First-principles data

PBE0-D3(BJ)//ωB97X-D3(BJ) predicts that the gas-phase dissociation AlHBr → AlBr + H (remark: not checked against measurements) has a dissociation energy at 0 K of 1.56 eV. r²SCAN-D4//ωB97X-D3(BJ) gives the splitting of a free InF3(C2H4) molecule into neutral InF2(C2H4) and F fragments (remark: not checked against measurements) a dissociation energy at 0 K of 4.59 eV. ωB97M-V//ωB97X-D3(BJ) predicts that the splitting of a free AlH3(CO) molecule into neutral AlH2(CO) and H fragments (remark: not checked against measurements) has a dissociation energy at 0 K of 3.24 eV. B2GP-PLYP-D3(BJ)//ωB97X-D3(BJ) predicts that the gas-phase dissociation Si(OMe)3(OtBu) → Si(OMe)2(OtBu) + OCH3 (remark: not checked against measurements) has a dissociation energy at 0 K of 5.33 eV. r²SCAN-D4//ωB97X-D3(BJ) predicts that the gas-phase dissociation Mo(CO)5 → Mo(CO)4 + CO (remark: not checked against measurements) has a dissociation energy at 0 K of 1.72 eV. r²SCAN-D4//ωB97X-D3(BJ) predicts that the splitting of a free ZnHBr molecule into neutral ZnH and Br fragments (remark: not checked against measurements) has a dissociation energy at 0 K of 4.07 eV. PBE0-D3(BJ)//ωB97X-D3(BJ) gives the gas-phase dissociation Ru(MeCp) → Ru + MeCp (remark: not checked against measurements; an atom's spin-orbit lowering may be too small) a dissociation energy at 0 K of 3.02 eV. CCSD(T)//ωB97X-D3(BJ) predicts that loss of the allyl radical from gaseous Li(C3H5) (remark: not checked against measurements) has a dissociation energy at 0 K of 2.16 eV.